DFT results

Task: estimate the LDA result for La2ZnHgHf2As6 (space group Pm) (remark: doubtful: it includes the strain energy of another functional's geometry).
Answer: mixing enthalpy with respect to P21/m LaZnHfAs$_3$ and P21/m LaHgHfAs$_3$ 11.26 meV/atom